First-principles data

formula	space group	case	theory	calculated bandgap [eV]
CTe2	Ibam	started as Ibam	DFT (LDA)	0.18